Computed values

Crystal  Symmetry  Case  Functional  Electron work function [eV]
ZrTiN2(001)  I4_1/amd  film thickness 4.4 Å  LDA  2.88
Mg4Pd3Au  R-3m  (11-20) surface, 6.7 Å film  r2SCAN  4.11
FeIr2Rh(100)  I4/mmm  film thickness 7.6 Å  r2SCAN  5.01
ZrHgS2(100)  C2/c  film thickness 12.4 Å  PBEsol  4.96
Y2Pt6Si(001)  C2/m  film thickness 11.7 Å  vdW-DF3-opt1  4.95
Ti2CoNiSi2(010)  Pmc2_1  film thickness 20.7 Å  HSE06  3.62
VMo6(0001)  R-3m  film thickness 18.8 Å  HISS  3.95
Y4ScSe4(110)  I4/m  film thickness 18.5 Å  HSE06  3.03
Hf2ZnSi  -  (010) surface slab, thickness t ≈ 9 Å (ordered-cell indices), Hg substitution at the outermost Zn sites  r2SCAN  4.29
BaRuIrGe2(100)  I-4m2  film thickness 17.1 Å  PBEsol  3.84
MgNi2Cu3  R-3m  (0001) surface, 6.3 Å film  r2SCAN+rVV10  4.40
CuZnOS  P3m1  (11-20) surface, 5.0 Å film  r2SCAN  5.75